Simulation summary

compound	case	method	remark	E_a relative to separately adsorbed reactants [eV]
reaction NiCl* + H* → Ni* + HCl* on Si-terminated NiSi2(111)	-	r2SCAN+rVV10//rev-vdW-DF2	the same calculation in rev-vdW-DF2 missed its lab check; the path may rise further; only an estimate, as no saddle converged; the top lies below the separated reactants or products	1.33
the reaction Rh(PF3)2* + AlH3Cl* → RhH(PF3)2* + AlH2Cl* on Al/Rh-terminated RhAl(110)	-	r2SCAN+rVV10//rev-vdW-DF2	the same calculation in rev-vdW-DF2 missed its lab check; only an estimate, as no saddle converged	1.86
reaction Ir(acac)(CO)2* + O* → Ir(CH3C(O)CC(CH3)O)(CO)2* + OH* on Ir(111) precovered with 5.0 O per nm²	1.61 nm² cell, acac: acetylacetonate	rev-vdW-DF2	this method missed its lab check on clean surfaces' barriers	1.78
adsorbed Al(CH3)2ClI + adsorbed Cu → adsorbed Al(CH3)ClI + adsorbed Cu(CH3) on Al-terminated θ-CuAl2(001)	-	rev-vdW-DF2	this method missed its lab check; the surface itself rearranges; the path may rise further; only an estimate, as no saddle converged	0.44
O-assisted conversion of the EtCp ligand on Ni(111) (EtCp* + O* → cyclo[C(CHCH3)CHCHCHCH]* + OH*)	-	RPBE//rev-vdW-DF2	the barrier may be too low, as DFT didn't follow the whole path	1.08
the reaction Ni(tmeda)Cl2* + AlI3* → Ni(tmeda)Cl* + AlClI3* on Al/Ni-terminated NiAl(110)	tmeda: tetramethylethylenediamine	r2SCAN+rVV10//rev-vdW-DF2	the same calculation in rev-vdW-DF2 missed its lab check; the saddle is mainly another motion than the bond's breaking; further bonds break past the saddle; the top lies below the separated reactants or products	-0.12
the reaction RuH2(PF3)4* + H* → RuH(PF3)4* + H2* on Ru(0001)	-	rev-vdW-DF2	this method missed its lab check; an adsorbed state has a lower form, perhaps behind a barrier; only an estimate, as no saddle converged; the top lies below the separated reactants or products	-0.56
reaction ScCl3* + H* → ScCl2* + HCl* on Al/Sc-terminated Al3Sc(111) precovered with 10.3 H per nm²	1.16 nm² of surface per periodic cell	RPBE//rev-vdW-DF2	the barrier may be far too high, as the path may not begin at the reactant's lowest pose; the layer rearranges into a higher form than its reference, and a lower one may exist; the saddle is mainly another motion than the bond's breaking	2.35
the reaction SiCH3* + H* → CH4* + Si* on Si-terminated TaSi2(10-12)	-	optB88-vdW//rev-vdW-DF2	the same calculation in rev-vdW-DF2 missed its lab check	2.28
reaction Mo(EtCp)* + O* → Mo* + cyclo[C(CH2CH3)(O)CHCHCHCH]* on Mo(110)	-	optB88-vdW//rev-vdW-DF2	the same calculation in rev-vdW-DF2 missed its lab check; a lower path, on which other bonds change too, may exist	2.66
CHCHC(O)CHCC* + O* -> CCHC(O)CHCC* + OH* on Rh (211)	-	rev-vdW-DF2	this method missed its lab check	1.27
the reaction H2* + F* → HF* + H* on Mo/Si-terminated tetragonal MoSi2(110)	-	r2SCAN+rVV10//rev-vdW-DF2	the same calculation in rev-vdW-DF2 missed its lab check	1.21
the reaction IrCl3* + Si* → IrCl2* + SiCl* on Si-terminated IrSi(011) (axes b < a < c)	-	RPBE//rev-vdW-DF2	a bond is so stretched that an adsorbate may be little more than its pieces; the surface itself rearranges; a lower path, on which other bonds change too, may exist; the path may not begin at the reactant's pose	0.10
the reaction NH* + O* → OH* + N* on Mo/N-terminated β-Mo2N(001)	-	rev-vdW-DF2	this method missed its lab check; the barrier may be too low, as DFT didn't follow the whole path; a much lower path may exist	1.31
surface reaction Al(CH3)2Cl* + TiBr4* → Al(CH3)2BrCl* + TiBr3* on the Al-terminated γ-TiAl(110) surface	-	RPBE//rev-vdW-DF2	may include the slab's own magnetism; the program warned about an electronic state; close to its periodic image, so may depend on the cell's size; only an estimate, as no saddle converged; further bonds break past the saddle	1.21
the reaction TiF4* + Si* → TiF3* + SiF* on Si-terminated C54-TiSi2(111)	-	r2SCAN+rVV10//rev-vdW-DF2	the same calculation in rev-vdW-DF2 missed its lab check; the surface itself rearranges; the saddle is only one stage's, and another may be higher; DFT didn't follow the whole path	0.44